First-principles data

With r2SCAN, we obtain for MgGa5 [C2/m, no. 12] a near-Fermi-level density of states (DOS, window half-width ≈ 0.2 eV) of 0.329 states/eV per atom.
Calculations on the (110) surface of In2PSb [Amm2] (9.1 Å film) with N12 yield a near-Fermi-level density of states (DOS, window half-width ≈ 0.2 eV) of 0.288 states/eV per atom.
With optB86b-vdW, we obtain for the (010) surface of InAuAs2 [C2/m] (7.4 Å film) a near-Fermi-level density of states (DOS, window half-width ≈ 0.2 eV) of 0.447 states/eV per atom.
With HSE06, we obtain for a (110)-oriented ScAu2Si surface [Cmcm, no. 63] (11.1 Å thin film) a near-Fermi-level density of states (DOS, window half-width ≈ 0.2 eV) of 0.345 states/eV per atom.
Calculations on TiTaWAl [P4mm, no. 99] with MS-PBEl yield a near-Fermi-level density of states (DOS, window half-width ≈ 0.2 eV) of 0.572 states/eV per atom and a Fermi velocity averaged over the Fermi surface of 2.984 10⁵ m/s.
With r2SCAN+SOC, we obtain for a (100)-oriented ZrPd2Cu surface [Pmmn, no. 59] (9.1 Å thin film) a near-Fermi-level density of states (DOS, window half-width ≈ 0.2 eV) of 0.513 states/eV per atom.
With PBEsol, we obtain for a (100)-oriented CeRuSi3 surface [I4mm, no. 107] (4.1 Å thin film) a near-Fermi-level density of states (DOS, window half-width ≈ 0.2 eV) of 1.551 states/eV per atom.
With HSE06, we obtain for a (010)-oriented IrNi5 surface [Cm, no. 8] (7.6 Å thin film) a near-Fermi-level density of states (DOS, window half-width ≈ 0.2 eV) of 0.258 states/eV per atom, a spin polarization near the Fermi level of -12.25 % and a maximum spin magnetic moment on a single atom of 1.225 Bohr magnetons.
With r2SCAN+SOC, we obtain for a (10-10)-oriented In3Sb2 surface [P-3m1, no. 164] (8.5 Å thin film) a near-Fermi-level density of states (DOS, window half-width ≈ 0.2 eV) of 0.389 states/eV per atom.
With HISS, we obtain for the (010) surface of Ba2Pt2In [C2/c] (9.3 Å film) a near-Fermi-level density of states (DOS, window half-width ≈ 0.2 eV) of 0.425 states/eV per atom.
With r2SCAN+SOC, we obtain for a (100)-oriented RhCu2In surface [I-4m2, no. 119] (7.8 Å thin film) (remark: doubtful) a near-Fermi-level density of states (DOS, window half-width ≈ 0.2 eV) of 0.506 states/eV per atom.
Calculations on the (001) surface of LaCuIn2 [Cmcm] (10.9 Å film) with HISS yield a near-Fermi-level density of states (DOS, window half-width ≈ 0.2 eV) of 0.527 states/eV per atom.
With LDA (VWN), we obtain for a (110)-oriented NbPd2 surface [I4/mmm, no. 139] (9.4 Å thin film) a near-Fermi-level density of states (DOS, window half-width ≈ 0.2 eV) of 0.817 states/eV per atom.
With r2SCAN, we obtain for a (100)-oriented TiMnSb surface [P4/nmm, no. 129] (4.1 Å thin film) a near-Fermi-level density of states (DOS, window half-width ≈ 0.2 eV) of 1.036 states/eV per atom.
Calculations on a thin (010)-oriented layer of Ca3YZr2N6 (~10 Å thick ({11-20} of the parent hexagonal lattice), outermost Ca replaced by Mg) with PBEsol yield a near-Fermi-level density of states (DOS, window half-width ≈ 0.2 eV) of 0.684 states/eV per atom.
Calculations on a (110)-oriented Pt8Sn surface [I4/mmm, no. 139] (11.8 Å thin film) with HSE06 yield a near-Fermi-level density of states (DOS, window half-width ≈ 0.2 eV) of 0.779 states/eV per atom.